crystal	space group	case	method	remark	result
Rh2IrGa3 (100)	P4/mmm, No. 123	outermost layer a half-occupied layer of Ga, subsurface Rh2Ir	r²SCAN	-	specific surface energy 1.50 J/m^2
K3BAs2 (110)	C2/c, No. 15	outermost layer KAs, subsurface K	r2SCAN+rVV10	-	height of occupied surface states above the valence-band maximum (VBM) 0.12 eV; average surface stress (f_xx + f_yy)/2 (positive in tension) 0.1 N/m
BaRh2B2	I4/mmm	(101) surface, ending in B over Rh	r²SCAN	-	average surface stress (f_xx + f_yy)/2 (positive in tension) 0.0 N/m
β-La2WO6	P212121	O vacancy, site 4a at 0.17 0.3 0.25	HSE	further charges may be stable	ε(+2/+1) − E_v 3.88 eV; E_c − ε(+2/+1) 0.87 eV; ε(+1/0) − E_v 4.13 eV; donor ionization energy (+1/0) 0.61 eV
YSc5N6	C2/m, No. 12	Mg atom occupying an Y lattice site, in the growth environment that most promotes this defect	r2SCAN with HSE06 band edges	-	E_form at the VBM (q = 0) 0.95 eV; E_form at the VBM (q = -1) 0.95 eV
C10H14CdN4O4 (021)	P-1, No. 2	outermost layer N, subsurface H, from the bulk band edges	HSE	-	electron affinity 1.33 eV
diamond-cubic Ge	Fd-3m	Ga on Ge's site next to interstitial O	HSE	-	net magnetic moment of the defect with charge -1 0 Bohr magnetons
Ca2CoIrO6	P21/c	(010) surface, ending in O over O, pattern: 1 of 2 that end so, from the bulk band edges	r2SCAN+U	-	ionisation energy 6.20 eV
MnTi2S6 (0001)	P-3m1, No. 164	outermost layer S, subsurface Ti, S, S and Mn, from the bulk band edges	HSE	-	electron affinity 5.64 eV
Ba2Ru7O18 (001)	P-1, No. 2	outermost layer O, subsurface Ba, from the bulk band edges	r²SCAN	-	ionisation energy 4.57 eV
Ga5As3S3	Pmm2, No. 25	missing S atom, 1b site (0, 0.5, 0.8)	r2SCAN with HSE06 band edges	-	ZPL for capture of a valence-band hole (initial charge state -1) 1.43 eV; Franck–Condon relaxation energy on hole trapping by the -1 charge state 0.20 eV; mean phonon energy of the q → q + 1 hole-capture transition with q = -1 30 meV; lower limit of the Huang-Rhys parameter for hole capture at q = -1 6.6; classical nonradiative hole-trapping barrier (defect charge -1 before capture) 1.95 eV; luminescence band maximum for radiative capture of a hole by the defect with charge -1 1.24 eV
Cd2OS (010)	Cm, No. 8	outermost layer Cd2OS, subsurface Cd2OS, from the bulk band edges	HSE	-	ionisation energy 6.38 eV
Sr2MgH6	P-3m1, No. 164	missing H atom	HSE	-	ε(+1/0) − E_v 2.58 eV; donor ionization energy (+1/0) 1.14 eV; acceptor ionization energy (0/-1) 3.13 eV; E_c − ε(0/-1) 0.59 eV
EuRhGe3 (100)	I4mm, No. 107	outermost layer EuRhGe3, subsurface EuRhGe3	r²SCAN	-	displacement of surface rhodium atoms away from the middle of the slab -0.09 Å; displacement of surface europium atoms away from the middle of the slab -0.15 Å
Ba2Mn2OSe2F2 (103)	I4/mmm, No. 139	outermost layer Se, subsurface F, from the bulk band edges	r²SCAN	-	electron affinity 2.25 eV
InAsSe	Pnma, No. 62	-	r2SCAN+rVV10	-	distance to the convex hull 41 meV per atom; cohesive energy E_c 3.22 eV atom⁻¹; D_calc 5.56 g/cm3
Bi2(SeO3)3 (bismuth selenite)	P21/c, No. 14	H in an interstitial position, in the growth environment that most promotes this defect	r2SCAN with HSE06 band edges	-	E_form at the VBM (q = +1) -1.62 eV; E_form at the VBM (q = 0) 1.76 eV; E_form at the VBM (q = -1) 4.33 eV
La2Pt3Al4Si2 (010)	Cmmm, No. 65	outermost layer La, subsurface Si and, on the other side, outermost layer Pt, subsurface 2 Al, Pt and 2 Al	r²SCAN	-	average surface formation energy 1.47 J/m^2; mean direction-averaged surface stress (tensile positive) 1.1 N/m
Ta0.233Ni0.767B	Cmcm, No. 63	random solid solution	r²SCAN	The cell didn't keep the structure that is given, since its atoms moved up to 1.1 Å from their sites, so its values are those of a distorted form	atomic volume 8.9 A^3/atom
hafnon (hafnium silicate)	-	vacancy-vacancy pair (V_Hf–V_O)	HSE	the host may rearrange around v_Hf–v_O(+3); v_Hf–v_O(+3) may not be converged; the host may rearrange around v_Hf(+1)	binding energy E_b for (V_Hf–V_O)^{+3} from V_Hf^{+1} + V_O^{+2} (positive if bound) 1.37 eV
Er5Mg24	I-43m	(110) surface, ending in 2 Mg over ErMg2	r²SCAN	-	specific surface energy 0.86 J/m^2
Rh3PtGe4 (001)	Pm, No. 6	outermost layer Ge, subsurface Pt	r²SCAN	-	work function 4.61 eV
Zn2As2O7 (zinc pyroarsenate)	C2/c, No. 15	Li atom occupying a Zn lattice site, Wyckoff site 8f, x = 0.18, y = 0.31, z = 0.71	r2SCAN with HSE06 band edges	further charges may be stable	full width at half maximum of the emission band at room temperature for electron capture at charge 0 0.75 eV
ludwigite-type Ni2FeO2(BO3)	-	(111) slab, outermost layer FeO (out of FeO2B), subsurface O, OB (out of FeO2B) and Ni2O4, from the bulk band edges	r2SCAN+U	-	ionisation energy 5.66 eV